First-principles data

We ran DFT-PBE on In2Pt (111) (Fm-3m, #225) (7.5 Å thick film) and found that its E_vac − EF is 4.03 eV.
We ran Stillinger-Weber (force field) on ordered HgTe0.25Se0.75 (P-43m, #215) and found that its average volume per atom is 29.5 Å³/atom.
We ran DFT-PBEsol on NiPtRu2 (11-20) (P3m1, #156) (5.4 Å thick film) and found that its DOS within ~0.2 eV of EF is 1.581 states/eV per atom.
When NiCoSi4 (10-10) (R-3m, #166) (4.4 Å thick film) is calculated with DFT (LDA) (remark: doubtful: it includes the strain energy of another functional's geometry), the E_surf is 2.08 J/m2.
When ordered CaHf0.5Zr0.5S3 (R3, #146) is calculated with DFT-PBE, the lattice constant a is 6.795 Å and the unit-cell edge length c is 17.92 Å.
When a neutral Si vacancy (site 3 of 6) in SiGe (P1) (24-atom cell, Si-rich) is calculated with DFT-PBE (remark: doubtful: the cell, or its vacuum, may be too small for this result), the defect formation enthalpy ΔHf is 2.58 eV.
We ran DFT-PBE on ordered FeSe0.5Te0.5 (11-20) (P-6m2, #187) (6.0 Å thick film) and found that its E_surf is 0.54 J/m2.
We ran SevenNet-0 (machine-learned potential) on CdAgLi2 (110) (F-43m, #216) (9.1 Å thick film) and found that its E_surf is 0.57 J/m2.